DFT results

tetragonal Y2RhZn (P4/mmm, no. 123), +3% (001) biaxial strain / DFT-PBE / mean in-plane stress, positive in tension 3.564 GPa